## diamond-cubic Ge [Fd-3m], vacancy of Ge next to interstitial H, at the measured lattice, charge -2, spin 1/2, about Cs symmetry, nucleus: Ge with 4 Ge at 2.45 to 2.49 Å, 4.31 Å from the atom with the most spin, mean of 2 alike
r2SCAN on HSE06 geometries results
remark: probably depends on the cell's size; sensitive to the k-mesh
spin density integrated over the atom's Voronoi cell: 0.035 electrons

## A-type lanthanum(III) oxide, O_{i}–Hf_{La} pair, charge +2, spin 1/2, about C1 symmetry, nucleus: La with 8 O at 2.34 to 3.03 Å, 2.77 Å from the atom with the most spin
PBEsol on HSE06 geometries results
spin density integrated over the atom's Voronoi cell: -0.005 electrons

## zircon-type hafnium orthosilicate, V_{O}–P_{Si} pair, charge 0, spin 1/2, about Cs symmetry, nucleus: P with 3 O at 1.61 to 1.64 Å, part of the defect, 3.06 Å from the atom with the most spin
DFT-HSE06 results
remark: this charge is never the stable one
spin density integrated over the atom's Voronoi cell: 0.140 electrons
spin-up minus spin-down s occupation in the atom's PAW sphere: 0.049 electrons
p-orbital spin population in the atom's PAW sphere: 0.021 electrons
Nd↑ − Nd↓ in the atom's PAW sphere: 0.013 electrons

## monoclinic hafnium dioxide, Y_{Hf}–Ta_{Hf} pair, charge -1, spin 1/2, about C1 symmetry, nucleus: Hf with 7 O at 2.06 to 2.25 Å, 3.43 Å from the atom with the most spin
DD-PBE0 on HSE06 geometries results
spin density integrated over the atom's Voronoi cell: 0.009 electrons

## 4H-SiC [P63mc], C on Si's site next to F on C's site, 4H polytype, charge +2, spin 1/2, on the hexagonal site of Si and the quasi-cubic site of C, about Cs symmetry, nucleus: C with 1 C at 1.57 Å and 3 Si at 1.92 to 1.97 Å, 1.57 Å from the atom with the most spin
r2SCAN on HSE06 geometries results
spin density integrated over the atom's Voronoi cell: -0.002 electrons

## monoclinic ZrO2 [P21/c], Sr on Zr's site next to a vacancy of O, charge -1, spin 1/2, on the O site with 3 Zr at a mean 2.09 Å, about C1 symmetry, nucleus: Zr with 6 O at 2.00 to 2.28 Å, 3.59 Å from the atom with the most spin
DFT-HSE06 results
spin density integrated over the atom's Voronoi cell: 0.234 electrons
spin-up minus spin-down s occupation in the atom's PAW sphere: 0.023 electrons
p-orbital spin population in the atom's PAW sphere: 0.007 electrons
Nd↑ − Nd↓ in the atom's PAW sphere: 0.096 electrons
f-orbital spin population in the atom's PAW sphere: 0.001 electrons

## zinc-blende gallium(III) arsenide, S_{As}–O_{As} pair, charge +1, spin 1/2, about Cs symmetry, nucleus: Ga with 2 As at 2.48 Å and 1 S at 2.50 Å, with the most spin
PBEsol on HSE06 geometries results
remark: this charge is never the stable one
spin density integrated over the atom's Voronoi cell: 0.350 electrons

## HfZrO4 [Pc], Al on Zr's site next to interstitial H, polar orthorhombic phase, Hf and Zr in alternate (001) planes, charge -1, spin 1/2, about C1 symmetry, nucleus: Hf with 7 O at 2.05 to 2.27 Å, 3.28 Å from the atom with the most spin
r2SCAN on HSE06 geometries results
remark: this charge is never the stable one
spin density integrated over the atom's Voronoi cell: 0.111 electrons

## cubic indium(III) phosphide [#216], S_{P}–O_{P} pair, charge +1, spin 1/2, about Cs symmetry, nucleus: In with 4 P at 2.55 to 2.58 Å, 7.05 Å from the atom with the most spin, mean of 2 alike
r2SCAN on HSE06 geometries results
remark: this charge is never the stable one
spin density integrated over the atom's Voronoi cell: 0.007 electrons

## wurtzite gallium(III) nitride, Zn_{Ga}–Cd_{Ga} pair, charge -1, spin 1/2, about C1 symmetry, nucleus: Cd with 4 N at 2.15 to 2.22 Å, part of the defect, 2.22 Å from the atom with the most spin
r2SCAN on HSE06 geometries results
spin density integrated over the atom's Voronoi cell: 0.038 electrons

## MgO [Fm-3m], Ti on Mg's site next to a vacancy of O, charge 0, spin 1, about C4v symmetry, nucleus: Ti with 5 O at 2.14 to 2.27 Å, part of the defect and with the most spin
DD-PBE0 on HSE06 geometries results
spin density integrated over the atom's Voronoi cell: 1.675 electrons

## bixbyite indium sesquioxide [#206], Mo_{In} defect, charge +1, spin 1, on the In site with 6 O at a mean 2.19 Å, about C2 symmetry, nucleus: O with 1 Mo at 2.01 Å and 3 In at 2.24 to 2.30 Å, 2.01 Å from the atom with the most spin, mean of 2 alike
r2SCAN on HSE06 geometries results
spin density integrated over the atom's Voronoi cell: 0.043 electrons

## cubic yttrium(III) oxide [#206], Zn_{Y} defect, charge +2, spin 3/2, on the Y site with 6 O at a mean 2.28 Å, about C3 symmetry, nucleus: Y with 6 O at 2.21 to 2.36 Å, 2.31 Å from the atom with the most spin, mean of 3 alike
r2SCAN on HSE06 geometries results
remark: a lower, rearranged state exists; the ground state is unsure
spin density integrated over the atom's Voronoi cell: -0.009 electrons

## elemental silicon-I, Ga_{Si}–Au_{Si} pair, charge 0, spin 1, about C3v symmetry, nucleus: Au with 3 Si at 2.42 Å and 1 Ga at 2.66 Å, part of the defect and with the most spin
DFT-HSE06 results
remark: the ground state is unsure
spin density integrated over the atom's Voronoi cell: 0.335 electrons
spin-up minus spin-down s occupation in the atom's PAW sphere: -0.009 electrons
p-orbital spin population in the atom's PAW sphere: 0.166 electrons
Nd↑ − Nd↓ in the atom's PAW sphere: 0.067 electrons

## beta-Si3N4 [P63/m], Si on N's site next to Ti on Si's site, charge 0, spin 1/2, on the N site with 3 Si at a mean 1.73 Å, about Cs symmetry, nucleus: Si with 3 N at 1.85 to 1.99 Å, part of the defect, 2.64 Å from the atom with the most spin
PBEsol on HSE06 geometries results
spin density integrated over the atom's Voronoi cell: 0.019 electrons

## zinc-blende gallium(III) phosphide, Au_{Ga} defect, charge +1, spin 3/2, about Td symmetry, nucleus: P with 4 Ga at 2.36 to 2.37 Å, 5.95 Å from the atom with the most spin, mean of 12 alike
DFT-HSE06 results
remark: the ground state is unsure
spin density integrated over the atom's Voronoi cell: 0.041 electrons
spin-up minus spin-down s occupation in the atom's PAW sphere: 0.002 electrons
p-orbital spin population in the atom's PAW sphere: 0.025 electrons